Computed values

a Mo_Al substitutional defect at the Σ9 (221)[1-10] symmetric tilt GB in NiAl (CsCl type) (area per solute atom of 0.74 nm²) was studied in RPBE (remark: not checked against measurements), where its segregation energy from a substitutional site in bulk NiAl (negative if bound) (most stable site) equals -0.77 eV.
the TS of the protolysis Ta(CH3O)2(NH2)3(g) + NH3(g) → Ta(CH3O)(NH2)4(g) + CH3OH(g) (on the singlet potential energy surface) was studied in ωB97X-D3(BJ), where its Ta-O distance (breaking bond) equals 2.25 Å, its Ta-O Mayer bond order (breaking bond) equals 0.45, its H-N distance (breaking bond) equals 1.36 Å, its H-N Mayer bond order (breaking bond) equals 0.41, its Ta-N distance (forming bond) equals 2.21 Å and its Ta-N Mayer bond order (forming bond) equals 0.69.